Simulation summary

We ran r²SCAN+rVV10 on tetragonal CuSn3O4 (copper tin oxide) (P4mm) and found that its DOS within ~0.2 eV of EF is 0.197 states/eV per atom.
We ran DFT-r2SCAN on rhombohedral Ta4ZrCN4 (R3m) (pressure: 7.5 GPa) and found that its DOS within ~0.2 eV of EF is 0.376 states/eV per atom.
We ran DFT-PBEsol on hexagonal TaN (tantalum nitride) (P6_3mc) and found that its DOS within ~0.2 eV of EF is 0.212 states/eV per atom.
We ran revPBE on BaCaNb2O6 (P4/mmm) (-3% biaxial strain in the (001) plane) (remark: doubtful) and found that its DOS within ~0.2 eV of EF is 0.250 states/eV per atom.
We ran DFT-PBEsol on A15 Ta3Si (+3% [110] uniaxial strain) and found that its DOS within ~0.2 eV of EF is 1.069 states/eV per atom.
We ran DFT-PBE on Heusler MnRh2Sn and found that its DOS within ~0.2 eV of EF is 0.486 states/eV per atom, its average Fermi velocity is 4.218 10⁵ m/s, its spin polarisation of the electronic states near the Fermi level is 8.94 % and its largest on-site spin moment is 3.744 μ_B.
When tetragonal Li-In-Ga-Bi compound LiIn3Ga3Bi (P4mm) is calculated with WC, the DOS within ~0.2 eV of EF is 0.414 states/eV per atom.
We ran DFT-PBE on tetragonal Sn2TiNbO6 (tin titanium niobium oxide) (P4/mmm) and found that its DOS within ~0.2 eV of EF is 0.281 states/eV per atom, its spin polarisation of the electronic states near the Fermi level is 4.14 % and its largest on-site spin moment is 0.093 μ_B.
When orthorhombic Mo-Al compound MoAl (Cmmm) (same cell size and shape as TaAl) is calculated with DFT-r2SCAN, the DOS within ~0.2 eV of EF is 0.801 states/eV per atom and the average Fermi velocity is 5.660 10⁵ m/s.
When trigonal HfZrTaN3 (hafnium zirconium tantalum nitride) (P3m1) is calculated with DFT-PBE, the DOS within ~0.2 eV of EF is 0.334 states/eV per atom.
When Ga2AsSb (P-4m2) (at 3 GPa) is calculated with WC, the DOS within ~0.2 eV of EF is 0.382 states/eV per atom.
When hexagonal Ag-In compound AgIn (P-6m2) is calculated with DFT-PBEsol, the DOS within ~0.2 eV of EF is 0.279 states/eV per atom and the average Fermi velocity is 11.63 10⁵ m/s.